Compound, Space group, System, Functional, Shortest Br···Br pair distance d_min [Å]
ordered LiI₀.₈₇₅Br₀.₁₂₅, I4/mmm, widely separated impurity pair, PBEsol, 5.867